DFT results

PBE predicts that Sc2InN3 (P-3m1) (+2.4% biaxial strain in the (0001) plane, other dimensions held) has a strain energy per atom of 18.64 meV atom⁻¹ and an average in-plane stress (σ$_{xx}$ + σ$_{yy}$)/2 (tensile > 0) of 10.38 GPa.